Calculated properties

NbMnAu2 in P4/mmm, tetragonal, neutral interstitial H atom (H_i), 32 atoms/cell / HSE / average DOS within approximately ±0.4 eV of the Fermi level: 0.430 states/eV per atom / cell spin magnetic moment: 0.000 μ_B / largest local spin magnetic moment μ_spin: 4.432 μ_B
Co2AlSi2 in P-3m1, trigonal / SCAN+rVV10 / average DOS within approximately ±0.4 eV of the Fermi level: 0.318 states/eV per atom
Ta3Mo3C4 in P4mm, tetragonal / SOGGA / average DOS within approximately ±0.4 eV of the Fermi level: 0.521 states/eV per atom
C15b HfNi5 / r²SCAN / average DOS within approximately ±0.4 eV of the Fermi level: 0.908 states/eV per atom / near-EF spin polarization: -43.98 % / Hill-averaged shear modulus GH: 101.7 GPa / Young's modulus (Voigt–Reuss–Hill average): 261.7 GPa / C11: 325.1 GPa / C12: 144.3 GPa
Ti3Cu2O in P4132, Mn substituting for Cu, 1 in 8 / r2SCAN+rVV10 (remark: doubtful: the cells may be in different spin or electronic states, so their differences needn't come from the stated change) / average DOS within approximately ±0.4 eV of the Fermi level: 0.768 states/eV per atom
VCrB2 in Amm2, orthorhombic, neutral vanadium vacancy (Vac_V), 28 atoms/cell / r²SCAN / average DOS within approximately ±0.4 eV of the Fermi level: 0.399 states/eV per atom
Zr4CoP in P4/mcc / BLYP / average DOS within approximately ±0.4 eV of the Fermi level: 1.002 states/eV per atom
SmBi2O4Br in P4/mmm, tetragonal, neutral interstitial H atom (H_i), 32 atoms/cell / GGA-PBEsol / average DOS within approximately ±0.4 eV of the Fermi level: 0.727 states/eV per atom / near-EF spin polarization: 97.53 % / cell spin magnetic moment: 20.86 μ_B / largest local spin magnetic moment μ_spin: 5.104 μ_B
TiGeSe4 in I41/a, tetragonal / HSE / average DOS within approximately ±0.4 eV of the Fermi level: 0.179 states/eV per atom
Ti3NTe in Cmcm / GGA-PBEsol / average DOS within approximately ±0.4 eV of the Fermi level: 0.699 states/eV per atom
Nb3B2 in P4/mbm, tetragonal / GGA-PBEsol / average DOS within approximately ±0.4 eV of the Fermi level: 0.314 states/eV per atom
LaNi2Al3 in P6/mmm, hexagonal, Y substituting for La (Y_La), substitution level 1/9 / LDA / average DOS within approximately ±0.4 eV of the Fermi level: 0.632 states/eV per atom